DFT results

We ran B3LYP on frohbergite (FeTe2) (at the r²SCAN equilibrium geometry) and found that its calculated smallest valence-to-conduction band separation at the same k-point is 1.87 eV.

When the terbium indium oxide TbInO3 (P63cm, #185) is calculated with rev-vdW-DF2, the heat of formation is -2.73 eV per atom.